Calculated properties

## lithium metahafnate (C2/m)
r2SCAN results
formation energy per atom: -2.97 eV/atom
experimental value: Li2HfO3 (monoclinic, C2/c): formation enthalpy -1774 kJ/mol (298 K)